Calculated properties

## a-In–Ga–Zn–O with cation ratio In:Ga:Zn = 1:3:2, O atom (of those within 4 Å) whose 1s level changes most at an O vacancy holding one H (charge +1)
LAK ΔSCF on r2SCAN geometries results
remark: not checked against measurements; a learned potential made the glass; without the cell's charged background, about 0.2 eV higher per unit of positive charge; some sites include a lasting rearrangement of the glass
O 1s XPS binding-energy shift from the element's average in the defect-free film (mean over the 3 sites with a bonding environment of 1 In, 2 Ga and 1 Zn): 0.45 eV

## orthorhombic RhSi (space group Pnma, orthorhombic), Ir on the Si site
r2SCAN results
remark: not checked against measurements; may not be converged with the cell's size
heat of solution of iridium (references: bulk Ir and bulk Si): 3.74 eV

## orthorhombic HfO₂ (space group Pca2₁, orthorhombic), La on the Hf site, charge +2, spin 3/2, about C1 symmetry, nucleus: O with 2 Hf at 2.01 to 2.12 Å, 1 O at 2.29 Å and 1 La at 2.48 Å, 2.29 Å from the atom with the most spin
r2SCAN on HSE06 geometries results
remark: a lower, rearranged state exists; the ground state is unsure; the defect's images may have set the spin's place; the electron may be partly the host's own
¹⁷O quadrupole coupling constant: -5.55 MHz
spin density integrated over the atom's Voronoi cell: 0.359 electrons

## reaction NiCp(NO)* → Ni(cyclo[CCHCHCHCH])(NO)* + H* on Al/Ni-terminated NiAl(110) precovered with 4.3 C2H5 per nm², surface cell area 0.94 nm²
r2SCAN+rVV10//rev-vdW-DF2 results
remark: the same calculation in rev-vdW-DF2 missed its lab check on clean surfaces' barriers; the barrier may be too high, as the path starts above the reactants' lowest state; the layer rearranges into a higher form than its reference, and a lower one may exist
transition-state level on the energy profile, with the gas-phase reactant as zero: -0.64 eV
ETS(covered) − ETS(clean), both relative to the gas phase: 0.34 eV

## amorphous In₂O₃, In atom (with a share of the trapped electrons; neighbours O at 2.10, 2.20, 2.27 and 2.29 Å; nearest metal In at 2.83 Å; 3.26 Å from the defect) at interstitial H (charge -1; as a hydroxyl; nearest metals In at 2.6 Å, In at 2.7 Å, In at 2.9 Å, In at 3.2 Å and In at 3.2 Å)
HSE06 ΔSCF on r2SCAN geometries results
remark: not checked against measurements; a learned potential made the glass; metals trap two of the electrons, and in HSE06 such forms are almost never as stable as charge +1; includes a lasting rearrangement of the glass; without the cell's charged background, about 0.2 eV higher per unit of positive charge
indium 3d core-level binding energy minus its mean value in the film without defects: -0.22 eV

## decomposition of adsorbed SiHI₂ to adsorbed SiHI and adsorbed I on silicon-terminated TiSi(210) (indexed with b < c < a)
harmonic transition-state theory on rev-vdW-DF2 results
remark: this method missed its lab check on barriers; no saddle, as the path falls straight to the products
lg(k_rev/s⁻¹) at 300 °C, site-normalised, unit coverages: 11.4

## alpha-quartz SiO₂ (space group P3₂21, trigonal), Zr on the Si site complexed with Zr on the Si site, lowest-energy configuration for each charge state
r2SCAN results
remark: the supercell may bias an open shell's anisotropy; depends on the cell's size; not checked against measurements
change in formation energy per unit tensile biaxial strain in the (001) plane for charge state +1 with the Fermi level at the valence band maximum: -101 meV/%
dE_f/dε for uniaxial stress ∥ [100] (ε > 0 in tension, q = +1, EF = E_VBM, min. over orientations): -81 meV/%
formation energy change per unit tensile strain under [100] uniaxial stress, highest value over orientations, q = +1, EF at the valence band maximum: -3 meV/%

## antiferrodistortive SrTiO₃, Co on the Ti site, spin-polarized, total moment 1 μB at charge state 0 and 2 μB at charge state -1, not the lowest-energy structure but a metastable one at charge state -1
HSE06 results
remark: the spin is unsure; a lower electronic state was found; depends on the cell's size; may include a distortion of the host itself; such barriers missed their lab check, and real ones can be far lower
classical electron capture barrier at charge 0 from the configuration coordinate diagram: 0.30 eV
Marcus activation energy for electron capture by the defect in charge state 0: 0.27 eV
classical hole trapping barrier from configuration-coordinate potential energy curves, defect charge -1 before capture: 0.00 eV
Eb (Marcus), hole capture, q = -1: 0.00 eV